Compound, System, Theory, Remark, Result
AlN, "O at the N position, charge 0, spin 1/2, about Cs symmetry, nucleus: Al with 1 O at 1.85 Å and 3 N at 1.86 to 1.89 Å, 3.21 Å from the atom with the most spin", hybrid DFT (HSE06), this charge is never the stable one, ²⁷Al quadrupolar coupling constant 8.63 MHz; EFG asymmetry parameter η 0.46; spin density integrated over the atom's Voronoi cell 0.011 electrons; N_s↑ − N_s↓ in the atom's PAW sphere 0.003 electrons; N_p↑ − N_p↓ in the atom's PAW sphere 0.004 electrons
theta-Al2O3, "missing O atom, charge +1, spin 1/2, on the O site with 3 Al at a mean 1.83 Å, about Cs symmetry, nucleus: Al with 5 O at 1.84 to 1.97 Å, 3.43 Å from the atom with the most spin, mean of 2 alike", PBEsol on HSE06 geometries, this charge is never the stable one, ²⁷Al quadrupolar coupling constant 8.06 MHz; spin density integrated over the atom's Voronoi cell 0.120 electrons